[RPBE] one Hf atom adsorbed on the (111) face of TiN terminated by NH in place of every atom of the next N plane (remark: the same calculation in r2SCAN+rVV10 missed its lab check on barriers; the adatom is metastable, as it's lower once it enters or rearranges the surface; it has partly or wholly broken a bond of the surface; an idealized termination): minimum activation energy for surface diffusion by hopping = 1.438 eV